At the r2SCAN level, Ca1 Ge2 Rh4 (space group P4₂/mnm, No. 136) shows a shear modulus G of 61 GPa and a Young's modulus E of 163 GPa.